Formula, Space group, Theory, Remark, Result
rock-salt MgO(100) covered by loellingite FeAs₂(101), -, r2SCAN+rVV10, -, work of separation 0.648 J/m²; shortest distance across 2.76 Å; interface dipole 1.32 eV
monolayer CaI₂ stacked on monolayer Cu₂WS₄, -, r2SCAN+rVV10 with HSE06 band edges, -, electron barrier from the lower sheet into the upper 1.42 eV
tetragonal CsAgO(101) covered by orthorhombic Ta₃N₅(001), -, r2SCAN+rVV10, -, work of separation 1.03 J/m²; shortest distance across 1.97 Å; interface dipole 2.22 eV
orthorhombic YAlO₃(001) covered by C15 LuIr₂(110), -, r2SCAN+rVV10, -, shortest distance across 2.11 Å; interface dipole -0.382 eV
tetragonal NbP(101) contact to cubic CdSe(110), -, r2SCAN+rVV10 with HSE06 band edges, this method failed a lab check: a barrier's change between two metals on one substrate, electron barrier -0.317 eV; hole barrier 1.71 eV
hexagonal WS₂(0001) covered by hexagonal C(0001), -, r2SCAN+rVV10, this method failed a lab check: work of separation, work of separation 0.375 J/m²
Hf5O2, C2/c, DFT-r2SCAN, -, energy of formation -1.64 eV/atom
"P-3m1 SnSe2(0001) on Fd-3m Ge(100), fit 2", -, r2SCAN+rVV10, -, shortest distance across 2.46 Å; interface dipole 0.888 eV